Within DFT (r2SCAN), N bound to the Ni vacancy in nickel monosilicide (Pnma, orthorhombic) (N coordinated by 3 Si and 1 Ni) is found to have a minimum N-Si distance of 1.80 angstrom, a minimum N-Ni distance of 1.93 angstrom and a distance from N to the nearest ideal Ni lattice site (vacant) of 1.02 angstrom.

Within r²SCAN+rVV10, the reaction MoOCl4 → MoOCl3* + Cl* (dissociative adsorption) on bare Cu(111) (0.88 nm² cell) (remark: the saddle covers only a later part of the step) is found to have a ZPE correction to Ea (initial state of the path as reference) of 0.00 eV and a zero-point energy correction to the transition-state energy relative to the separated reactants of -0.02 eV.